Simulation summary

Ca3Ga2As4 (Pnnm), holes | HSE06 + spin-orbit coupling | highest power factor over relaxation time (with a coefficient of at least 100 microvolt per K, 300 K) 2.2 ×10¹⁰ W/(m K² s) | highest power factor over relaxation time (with a coefficient of at least 100 microvolt per K, 600 K) 8.4 ×10¹⁰ W/(m K² s) | highest power factor over relaxation time (with a coefficient of at least 100 microvolt per K, 900 K) 19 ×10¹⁰ W/(m K² s)